According to GFN1-xTB (tight binding), tetragonal cuprous mercuric iodide (+3% uniaxial strain along [001]) has a lowest optical phonon frequency at Γ (imaginary shown as negative) of 54.04 cm⁻¹.
According to r²SCAN, Ir4NiAu in P4/mmm has a lowest optical phonon frequency at Γ (imaginary shown as negative) of 57.59 cm⁻¹.
At the MACE-MPA-0 (machine-learned potential) level, Z-phase TaCrN (-1.5% biaxial strain in the (001) plane) shows a lowest optical phonon frequency at Γ (imaginary shown as negative) of 82.02 cm⁻¹.
According to GGA-PBEsol, MgZn4Se4Te in Cm has a lowest optical phonon frequency at Γ (imaginary shown as negative) of 50.59 cm⁻¹.
According to GGA-PBEsol, FrCsAgGaCl6 in F-43m, no. 216 has a lowest optical phonon frequency at Γ (imaginary shown as negative) of 47.18 cm⁻¹ and a n_e − n_o of 0.000.
According to GGA-PBEsol, NiAuTe in F-43m, no. 216 (on the lattice of NiCuTe) has a lowest optical phonon frequency at Γ (imaginary shown as negative) of 144.2 cm⁻¹.
According to LDA, MgPt2Zn3 in P6/mmm has a lowest optical phonon frequency at Γ (imaginary shown as negative) of 16.00 cm⁻¹.
According to LDA, InAl2NAs2 in P3m1, no. 156 has a lowest optical phonon frequency at Γ (imaginary shown as negative) of 53.61 cm⁻¹.